## non-crystalline Si$_3$N$_4$ with 4.3 surface NH$_2$ and 4.3 surface NH per square nanometer, reaction Mo(C6H6)2 → Mo(C6H6)* + C6H6, 1.16 nm² surface unit cell
optB88-vdW//r²SCAN+rVV10 results
remark: r2SCAN+rVV10 missed its lab check on barriers; a lower path may exist; a structure isn't fully relaxed; its edge-sharing tetrahedra may be unusually reactive; one patch of a glass that a learned potential made; the saddle may be that of another motion; the slab has a lower form
ΔE‡ relative to the separated reactants: 1.02 eV

## bare (0001) face of ruthenium, reaction [C2H3O2]* + Ta(NMe2)5 → NMe2* + [C2H3O2]Ta(NMe2)4* (Ta(NMe2)5 = pentakis(dimethylamido)tantalum) at a full inhibitor layer of acetic acid (bound by AcOH → C2H3O2* + ½ H2; 7.6 per nm²), 1.57 nm² surface unit cell
optB88-vdW//r²SCAN+rVV10 results
remark: not checked against measurements; a surface atom is drawn up, over an unknown barrier; from a constrained structure, not a true saddle
ΔE‡ relative to the separated reactants: 6.18 eV
activation barrier relative to the adsorbed state: 7.02 eV

## amorphous Al2O3 with 7.2 OH per nm², reaction MoCl5 → MoCl4* + Cl* at a full inhibitor layer of ethanol (bound by EtOH + OH* → C2H5O* + H2O; 5.4 per nm²), 1.11 nm² cell
HSE06-D3(BJ)//r²SCAN+rVV10 results
remark: not checked against measurements; one patch of a glass that a learned potential made; the slab has a lower form; the top may be a constrained point on the way into the layer
ΔE‡ relative to the separated reactants: 0.17 eV
transition-state destabilization by the inhibitor (positive if raised), inhibited minus uninhibited surface at their respective best sites: 2.14 eV

## a-HfO$_2$ slab with 6.7 surface OH per nm², reaction HfCl4 → HfCl3* + Cl* at a full inhibitor layer of trimethoxy(propyl)silane (bound by Si(nPr)(OMe)3 + H* → SiC5H13O2* + CH4O; 2.5 per nm²), 1.19 nm² surface unit cell
rev-vdW-DF2//r²SCAN+rVV10 results
remark: not checked against measurements; from a constrained structure, not a true saddle; one patch of a glass that a learned potential made; the top may be a constrained point on the way into the layer
ΔE‡ relative to the separated reactants: -0.20 eV
transition-state destabilization by the inhibitor (positive if raised), inhibited minus uninhibited surface at their respective best sites: 1.56 eV

## amorphous SiO2 with 4.1 OH per nm², reaction Ru(tmm)(CO)3 → Ru(tmm)(CO)2* + CO (Ru(tmm)(CO)3 = tricarbonyl(trimethylenemethane)ruthenium) at a full inhibitor layer of trimethoxy(phenyl)silane (bound by SiPh(OMe)3 + H* → SiC8H11O2* + CH4O; 2.1 per nm²), 1.45 nm² cell
rev-vdW-DF2//r²SCAN+rVV10 results
remark: not checked against measurements; one patch of a glass that a learned potential made; the slab has a lower form
ΔE‡ relative to the separated reactants: 2.09 eV
activation barrier relative to the adsorbed state: 2.67 eV
transition-state destabilization by the inhibitor (positive if raised), inhibited minus uninhibited surface at their respective best sites: 1.01 eV
E(adsorbed products) − E(separated reactants): 1.74 eV
ΔE$_{rxn}$ (separated reactants → separated products): 1.90 eV

## bare Cu(111), reaction HfCp(NMe2)3 → Hf(C5H5)(NMe2)2* + NMe2* (HfCp(NMe2)3 = (cyclopentadienyl)tris(dimethylamido)hafnium) at a full inhibitor layer of diethyl sulfide (bound by Et2S → C4H9S* + ½ H2; 2.7 per nm²), less one molecule per cell,, 1.48 nm² cell
rev-vdW-DF2//r²SCAN+rVV10 results
remark: not checked against measurements; an unconfirmed saddle; the inhibitors move aside, over an unknown barrier
ΔE‡ relative to the separated reactants: 0.74 eV
activation barrier relative to the adsorbed state: 1.54 eV
transition-state destabilization by the inhibitor (positive if raised), inhibited minus uninhibited surface at their respective best sites: 0.94 eV

## clean TiN(100) surface, reaction [C2H3O2]* + Mo(PhEt)2 → [C2H3O2]Mo(PhEt)* + PhEt (Mo(PhEt)2 = bis(ethylbenzene)molybdenum) at a full inhibitor layer of acetic acid (bound by AcOH → C2H3O2* + ½ H2; 5.6 per nm²), 1.78 nm² surface unit cell
optB88-vdW//r²SCAN+rVV10 results
remark: not checked against measurements; a spectator ligand has slipped on or left its metal; an unconfirmed saddle
ΔE‡ relative to the separated reactants: 2.85 eV
activation barrier relative to the adsorbed state: 3.59 eV

## hydrogenated amorphous silicon carbonitride (SiCN:H) with 21% H (modelled as Si46N32C26H28), reaction Si-C + H2O → Si-OH + H-C of one molecule with one Si-C bond, at one 1.92 Å bond picked as typical, with the attacked Si bonded to 1 H, 1 N and 2 C, and the leaving C to 4 Si at angles of 97°, 111° and 119° to the bond
PBE0-D3(BJ) on r²SCAN+rVV10 geometries results
remark: barely checked against measurements; the glass is a bond-switching model; this glass's gap and easiest reactions may be those of defects; probably about 0.2 eV too low, to judge by coupled cluster on molecules
energy of the transition state with respect to the separated reactants (free molecule and glass): 1.13 eV
E$_a$ (from the molecule's lowest state next to the bond): 1.65 eV